Ti(C4H5O6)(OH)2(H2O)2⁺ (aq) (distorted octahedral, singlet, ligand bound by 1 alcohol O and 1 alcohol OH, protonated at carboxyl O ×2 and coordinated alcohol O; ligand, in any protonation state: L-tartrate) was studied in B3LYP-D4/C-PCM with no outer waters, where its bond length from Ti to the ligand's alcohol O equals 1.858 Å, its bond length from Ti to the ligand's alcohol OH equals 2.281 Å, its bond length from Ti to hydroxide equals 1.809 Å, its shortest bond length from Ti to water equals 2.122 Å and its longest bond length from Ti to water equals 2.168 Å.